{"compound": "cubic CdS", "space_group": "F4̄3m", "system": "in tension along [111], other stresses relaxed", "method": "r2SCAN meta-GGA", "distance between the Cd-S neighbours that the load stretches most (at 12.5% tensile strain) [Å]": 2.697, "distance between the Cd-S neighbours that the load stretches most (at 15% tensile strain) [Å]": 2.774, "distance between the Cd-S neighbours that the load stretches most (at 16.7% tensile strain) [Å]": 2.843, "distance between the Cd-S neighbours that the load stretches most (at 17.5% tensile strain) [Å]": 2.889, "distance between the Cd-S neighbours that the load stretches most (at 18.1% tensile strain) [Å]": 2.922, "distance between the Cd-S neighbours that the load stretches most (at 18.8% tensile strain) [Å]": 2.966}